interstitial C near the interface of SiO2 on 4H-SiC(1-100) (0.9 Å into the 4H-SiC from interface 1, bonded to 3 C at charge +2, bonded to 3 C + 1 Si at charge -4) was studied in HISS (remark: one site in one model; includes a wider rearrangement of the stack; the defect moves or rebonds away from this site; the same calculation in HSE06 missed its lab check), where its transition level above valence band of 4H-SiC (+2/+1) equals 0.79 eV and its transition level above valence band of 4H-SiC (+1/0) equals 2.01 eV. an O vacancy near the interface of Al2O3 on 4H-SiC(0001) (5.3 Å into the amorphous Al2O3 from interface 2, the C face, (000-1), of 4H-SiC against Al2O3, at a site bonded to 3 Al) was studied in HSE06 hybrid DFT (remark: one site in one model; a metastable level; not converged with the cell's size; this method missed its lab check), where its transition level above valence band of 4H-SiC (+1/0) equals 1.72 eV, its transition level below conduction band of 4H-SiC (+1/0) equals 1.41 eV, its transition level above valence band of amorphous Al2O3 (+1/0) equals 3.69 eV and its transition level below conduction band of amorphous Al2O3 (+1/0) equals 1.75 eV.